Simulation summary

hydrogen interstitial close to the amorphous La₂O₃/amorphous SiO₂ interface, 2.8 Å into the amorphous La2O3 from interface 1, bonded to 1 La + 1 O at charge +1, bonded to 4 La at charge -1 by TASK (remark: one site in one model; the H stays a proton, with its electrons on the stack's own atoms; not converged with the cell's size; its depth differs with its charge; the same calculation in HSE06 missed its lab check) → effective correlation energy U_eff at charge state 0 -2.51 eV
Ti on Hf's site near the interface of monoclinic HfO2(001) on amorphous SiO2, 0.8 Å into the monoclinic HfO2 from interface 2, at a site bonded to 7 O by TASK (remark: one site in one model; the same calculation in HSE06 missed its lab check) → effective correlation energy U_eff at charge state -1 1.95 eV
N substituting for Si near the interface between SiO₂ and Si(001), 1.5 Å into the Si from interface 2, at a site bonded to 2 O + 2 Si by HISS (remark: one site in one model; a nearby site is lower; a lower state of another sort isn't counted; includes a wider rearrangement of the stack; its rebonding leaves an atom further out short of a bond; the same calculation in HSE06 missed its lab check) → effective correlation energy U_eff at charge state 0 0.68 eV, effective correlation energy U_eff at charge state -1 3.61 eV, effective correlation energy U_eff at charge state -2 -2.50 eV
interstitial O near the interface of SiO2 on the polar faces of 4H-SiC, 0.7 Å into the amorphous SiO2 from interface 1, the Si face, (0001), of 4H-SiC against SiO2, bonded to 1 C + 1 Si at charge +2, bonded to 1 Si at charge -2 by HSE06 hybrid DFT (remark: one site in one model; this method missed its lab check) → effective correlation energy U_eff at charge state +1 -0.22 eV, effective correlation energy U_eff at charge state 0 3.48 eV, effective correlation energy U_eff at charge state -1 -0.65 eV
O vacancy in the near-interface region of amorphous SiO₂ on a single MoS₂ layer, 4.0 Å into the amorphous SiO2 from interface 2, at a site bonded to 2 Si by TASK (remark: one site in one model; the same calculation in HSE06 missed its lab check) → effective correlation energy U_eff at charge state +1 -0.06 eV
oxygen interstitial close to the amorphous HfO₂/amorphous InGaZn₄O₇ interface, 1.0 Å into the amorphous InGaZn4O7 from interface 2, bonded to 2 O at charge +2, bonded to 2 Hf + 1 Zn at charge -2 by r2SCAN meta-GGA (remark: one site in one model; includes a wider rearrangement of the stack; the defect moves or rebonds away from this site; not converged with the cell's size; its depth differs with its charge; the same calculation in HSE06 missed its lab check) → effective correlation energy U_eff at charge state -1 -0.52 eV
interstitial hydrogen close to the interface between Al₂SiO₅ and GaN(0001), 2.3 Å into the amorphous Al2SiO5 from interface 2, the N face, (000-1), of GaN against Al2SiO5, bonded to 2 O at charge +1, bonded to 1 Al at charge -1 by r2SCAN meta-GGA (remark: one site in one model; the H stays a proton, with its electrons on the stack's own atoms; the same calculation in HSE06 missed its lab check) → effective correlation energy U_eff at charge state 0 -3.07 eV
Al_Si near the SiO₂/Al₀.₂₅Ga₀.₇₅N polar-face interfaces, 5.7 Å into the amorphous SiO2 from interface 2, the N face, (000-1), of Al0.25Ga0.75N against SiO2, at a site bonded to 4 O by HISS (remark: one site in one model; includes a wider rearrangement of the stack; involves a charge at which the stack's own anions bond to each other; not converged with the cell's size; the same calculation in HSE06 missed its lab check) → effective correlation energy U_eff at charge state +1 -0.12 eV
arsenic vacancy (V_As) close to the interface of indium-terminated InAs(001) with HfO₂, 8.1 Å into the InAs from interface 1, the upper cation-terminated (001) face of InAs against HfO2, at a site bonded to 4 In by HISS (remark: one site in one model; includes a wider rearrangement of the stack; not converged with the cell's size; the same calculation in HSE06 missed its lab check) → effective correlation energy U_eff at charge state -2 -0.30 eV
an O vacancy near the interface of Hf0.5Zr0.5O2/SiO2 on Si(001), 1.1 Å into the amorphous Hf0.5Zr0.5O2 from interface 2, the first interface of SiO2 with Hf0.5Zr0.5O2, at a site bonded to 1 Hf + 2 Zr by TASK (remark: one site in one model; not converged with the cell's size; a lower structure may be missing; the same calculation in HSE06 missed its lab check) → effective correlation energy U_eff at charge state +1 -0.12 eV
interstitial oxygen in amorphous gallium zinc oxide (Ga:Zn = 2:1), mean over sites by HSE06 (relaxed in HSE06) (remark: a learned potential made the glass; not checked against measurements, and a related check on crystals missed) → effective U parameter (correlation energy) -0.73 eV
S_O substitutional defect near the interface of amorphous HfO₂ on 1L MoS₂, 5.5 Å into the amorphous HfO2 from interface 2, at a site bonded to 3 Hf by HISS (remark: one site in one model; not converged with the cell's size; its depth differs with its charge; the same calculation in HSE06 missed its lab check) → effective correlation energy U_eff at charge state +3 -1.24 eV, effective correlation energy U_eff at charge state +2 1.75 eV, effective correlation energy U_eff at charge state +1 -1.36 eV
vacant C site near the interface of Al₂O₃ on 4H-SiC(0001), 5.9 Å into the 4H-SiC from interface 2, the C face, (000-1), of 4H-SiC against Al2O3, at a site bonded to 4 Si by r2SCAN meta-GGA (remark: one site in one model; the same calculation in HSE06 missed its lab check) → effective correlation energy U_eff at charge state +1 0.24 eV, effective correlation energy U_eff at charge state 0 0.96 eV, effective correlation energy U_eff at charge state -1 0.04 eV
Ge vacancy near the SiO₂/Si₀.₅Ge₀.₅(001) interface (Si₀.₅Ge₀.₅ strained to Si), 4.9 Å into the Si0.5Ge0.5 from interface 2, at a site bonded to 2 Ge + 2 Si by HISS (remark: one site in one model; a nearby site is lower; a lower state of another sort isn't counted; the defect moves or rebonds away from this site; not converged with the cell's size; the same calculation in HSE06 missed its lab check) → effective correlation energy U_eff at charge state -1 0.26 eV, effective correlation energy U_eff at charge state -2 1.11 eV
vacant Al site near the boundary between Al₂O₃ and Al₀.₂₅Ga₀.₇₅N(0001), 4.1 Å into the Al0.25Ga0.75N from interface 2, the N face, (000-1), of Al0.25Ga0.75N against Al2O3, at a site bonded to 4 N by HISS (remark: one site in one model; the defect moves or rebonds away from this site; not converged with the cell's size; the same calculation in HSE06 missed its lab check) → effective correlation energy U_eff at charge state +3 0.56 eV
N on O's site near the interface of SiO2 on Si3N4, 0.3 Å into the amorphous Si3N4 from interface 2, at a site bonded to 2 Si by HISS (remark: one site in one model; the same calculation in HSE06 missed its lab check) → effective correlation energy U_eff at charge state 0 1.27 eV
interstitial O near the interface of Al2O3 on cation-terminated In0.5Ga0.5As(001), 0.7 Å into the In0.5Ga0.5As from interface 2, the lower cation-terminated (001) face of In0.5Ga0.5As against Al2O3, bonded to 1 As + 1 In at charge +2, bonded to 1 Al + 1 Ga + 1 In at charge -2 by TASK (remark: one site in one model; the same calculation in HSE06 missed its lab check) → effective correlation energy U_eff at charge state +1 0.20 eV
interstitial H near the interface of amorphous La2O3 on amorphous HfO2, 5.3 Å into the amorphous La2O3 from interface 2, bonded to 1 La + 1 O at charge +1, bonded to 3 La at charge -1 by TASK (remark: one site in one model; includes a wider rearrangement of the stack; the H stays a proton, with its electrons on the stack's own atoms; the same calculation in HSE06 missed its lab check) → effective correlation energy U_eff at charge state 0 -3.37 eV
Al vacancy near the heterointerface of Al₀.₅Ga₀.₅N grown pseudomorphically on GaN(0001), 3.5 Å into the Al0.5Ga0.5N from interface 2, the N face, (000-1), of GaN against Al0.5Ga0.5N, at a site bonded to 4 N by r2SCAN meta-GGA (remark: one site in one model; the same calculation in HSE06 missed its lab check) → effective correlation energy U_eff at charge state -1 0.43 eV, effective correlation energy U_eff at charge state -2 0.38 eV
interstitial H near the interface of amorphous Al2O3 on monolayer MoS2, 0.4 Å into the monolayer MoS2 from interface 2, bonded to 1 O at charge +1, bonded to 1 Al at charge -1 by r2SCAN+rVV10 (remark: one site in one model; not converged with the cell's size; its depth differs with its charge; the same calculation in HSE06 missed its lab check) → effective correlation energy U_eff at charge state 0 -3.03 eV
oxygen interstitial close to the amorphous HfO₂/amorphous Al₂O₃ interface, 0.1 Å into the amorphous Al2O3 from interface 2, bonded to 1 Al + 2 Hf + 1 O at charge 0, bonded to 1 Al + 2 Hf at charge -2 by HSE06 hybrid DFT (remark: one site in one model; not converged with the cell's size; this method missed its lab check) → effective correlation energy U_eff at charge state -1 -0.56 eV
oxygen interstitial close to the amorphous Al₂O₃/amorphous InGaZnO₄ interface, 0.5 Å into the amorphous InGaZnO4 from interface 2, bonded to 1 O + 1 Zn at charge +2, bonded to 1 Al + 2 In + 1 Zn at charge -2 by HISS (remark: one site in one model; not converged with the cell's size; its depth differs with its charge; the same calculation in HSE06 missed its lab check) → effective correlation energy U_eff at charge state 0 0.41 eV
indium interstitial close to the amorphous Al₂O₃/amorphous InGa₃Zn₂O₈ interface, 2.8 Å into the amorphous InGa3Zn2O8 from interface 1, bonded to 6 O at charge +3, bonded to 1 Ga + 3 O at charge +1 by r2SCAN meta-GGA (remark: one site in one model; includes a wider rearrangement of the stack; not converged with the cell's size; the same calculation in HSE06 missed its lab check) → effective correlation energy U_eff at charge state +2 -0.29 eV
O vacancy near the interface of Al₂O₃/SiO₂ on Si(001), 2.2 Å into the amorphous SiO2 from interface 3, the second interface of SiO2 with Al2O3, at a site bonded to 1 Al + 1 Si by TASK (remark: one site in one model; the same calculation in HSE06 missed its lab check) → effective correlation energy U_eff at charge state +1 -1.10 eV